First-principles data

When a neutral H interstitial in Cd3ZnS4 (Cc) (32-atom cell, μ_i = μ_i(pure element)) is calculated with r2SCAN+rVV10 (remark: doubtful: it includes the strain energy of another functional's geometry), the energy of formation is 2.23 eV.
We ran SevenNet-0 (machine-learned potential) on a neutral Ir vacancy in Ir4Co (C2/m) (30-atom simulation cell, Co-rich chemical potentials) and found that its energy of formation is 1.63 eV.
When a neutral Sb vacancy (7-fold site) in La3HfSb5 (P63/mcm) (36-atom cell, μ_i = μ_i(pure element)) is calculated with HSE06 (remark: doubtful: it includes the strain energy of another functional's geometry), the energy of formation is 1.97 eV.
When a neutral Na vacancy (site 2 of 2) in Na2MnSnSe4 (I-4) (32-atom cell, μ_i = μ_i(pure element)) is calculated with MACE-MPA-0 (machine-learned potential), the energy of formation is 2.12 eV.
When a neutral Cu vacancy (next to 8 Cu and 4 Pd) in Pd4Cu5 (Immm) (27-atom simulation cell, Cu-rich chemical potentials) is calculated with r2SCAN+D3(BJ), the energy of formation is 1.44 eV.
When a neutral Ti-on-Sb antisite in Ti4SiC2Sb (P-6m2) (32-atom cell, from the pure elements) is calculated with HSE06 (remark: doubtful: it includes the strain energy of another functional's geometry), the energy of formation is 0.19 eV.
When a neutral H interstitial in KNa2Ag3P2 (R-3m) (32-atom cell, μ_i = μ_i(pure element)) is calculated with LDA, the energy of formation is 0.47 eV.
When a neutral N interstitial in Pt8Au (I4/mmm) (27-atom simulation cell, Pt-rich chemical potentials) is calculated with MACE-MPA-0 (machine-learned potential), the energy of formation is 2.55 eV.
We ran HSE06 on neutral antisite Al on the As sublattice (site 3 of 7) in InGa3Al3As7 (R3m) (42-atom cell, μ_i = μ_i(pure element)) (remark: doubtful: it includes the strain energy of another functional's geometry) and found that its energy of formation is 3.17 eV.
When a neutral Ga vacancy (10-fold site) in BaIr2PdGa4 (R-3m) (32-atom cell, from the pure elements) is calculated with PET-OMAD-S (machine-learned potential), the energy of formation is 1.25 eV.
We ran PBEsol on neutral interstitial Se in AgInSe2O8 (C2/m) (36-atom cell, μ_i = μ_i(pure element)) and found that its energy of formation is 0.79 eV.
We ran PET-OMAD-S (machine-learned potential) on a neutral Hf vacancy (site 1 of 2) in Hf3Ta2NbC6 (P-1) (24-atom cell, from the pure elements) and found that its energy of formation is 7.03 eV.
We ran r2SCAN on a neutral Au vacancy in Sr2Ca2Au (C2/m) (30-atom cell, μ_i = μ_i(pure element)) and found that its energy of formation is 1.98 eV.
When a neutral I-on-Br antisite in Ga2Te2BrI (Cm) (36-atom cell, from the pure elements) is calculated with BLYP+D3(BJ) (remark: doubtful: it includes the strain energy of another functional's geometry), the energy of formation is 0.14 eV.
We ran SevenNet-l3i5 (machine-learned potential) on a neutral Ga vacancy in ZnGa2SnN4 (Pmm2) (32-atom cell, μ_i = μ_i(pure element)) and found that its energy of formation is 6.47 eV.
We ran r2SCAN on neutral antisite Bi on the In sublattice in MgInBi (Pnma) (24-atom cell, μ_i = μ_i(pure element)) and found that its energy of formation is 0.64 eV.
We ran SevenNet-0 (machine-learned potential) on a neutral Hf vacancy (14-fold site) in Hf4O (R-3) (30-atom simulation cell, O-rich chemical potentials) and found that its energy of formation is 0.39 eV.
When neutral antisite Se on the S sublattice (site 2 of 3) in Pb4S3Se (P2/m) (32-atom cell, μ_i = μ_i(pure element)) is calculated with r2SCAN+rVV10, the energy of formation is 0.12 eV.
When neutral antisite Cd on the Ba sublattice in Ba2CdTeO6 (R-3) (30-atom cell, μ_i = μ_i(pure element)) is calculated with HSE06, the energy of formation is 5.06 eV.
When neutral antisite Au on the Ge sublattice (site 1 of 3) in Ca2AuCu3Ge4 (P-4m2) (30-atom cell, μ_i = μ_i(pure element)) is calculated with r2SCAN, the energy of formation is -0.08 eV.
We ran r2SCAN on a neutral O vacancy (site 2 of 5) in Sr2LaMn2O7 (I4mm) (48-atom cell, from the pure elements) and found that its energy of formation is 3.37 eV.
When a neutral Ti vacancy in TiTaC2 (P4/mmm) (32-atom cell, μ_i = μ_i(pure element)) is calculated with AM05 (remark: doubtful: it includes the strain energy of another functional's geometry), the energy of formation is 6.80 eV.
When a neutral Sn-on-Y antisite in La2Y2Sn2O (I4/mmm) (35-atom cell, from the pure elements) is calculated with HSE06 (remark: doubtful: it includes the strain energy of another functional's geometry), the energy of formation is 2.13 eV.
We ran r2SCAN+SOC on a neutral Ta vacancy in TaNbPd (P4/nmm) (24-atom cell, from the pure elements) (remark: doubtful: it includes the strain energy of another functional's geometry) and found that its energy of formation is 3.06 eV.
When neutral antisite La on the Ga sublattice in rhombohedral LaGaO3 (R-3c) (30-atom cell, μ_i = μ_i(pure element)) is calculated with PBEsol+D3 (remark: doubtful: it includes the strain energy of another functional's geometry), the energy of formation is -0.32 eV.
When a neutral N vacancy (site 3 of 4) in Mg3GeSi4N8 (C2) (32-atom cell, μ_i = μ_i(pure element)) is calculated with PBEsol, the energy of formation is 4.00 eV.
When a neutral Nb vacancy (site 7 of 7) in Nb13W3 (Amm2) (32-atom simulation cell, Nb-rich chemical potentials) is calculated with HSE06 (remark: doubtful: it includes the strain energy of another functional's geometry), the energy of formation is 2.98 eV.
We ran r2SCAN+D3(BJ)-ATM on a neutral Se-on-Te antisite (site 7 of 7) in Zr3TiSeTe7 (P3m1) (36-atom cell, from the pure elements) and found that its energy of formation is -0.44 eV.
When a neutral P vacancy in Ga6P2As3Sb (Pmm2) (24-atom cell, from the pure elements) is calculated with LDA (remark: doubtful: it includes the strain energy of another functional's geometry), the energy of formation is 3.22 eV.
When a neutral Ge vacancy in Sr4GeSeI2 (P2/m) (32-atom cell, from the pure elements) is calculated with r2SCAN+D3(BJ)-ATM, the energy of formation is 3.01 eV.
We ran PBEsol on a neutral Si vacancy in LaAu2GaSi (P4/nmm) (40-atom cell, μ_i = μ_i(pure element)) and found that its energy of formation is 2.04 eV.
We ran HSE06 on a neutral O vacancy (site 1 of 3) in Ca2AlNbO6 (P21/c) (40-atom cell, from the pure elements) (remark: doubtful: it includes the strain energy of another functional's geometry) and found that its energy of formation is 6.65 eV.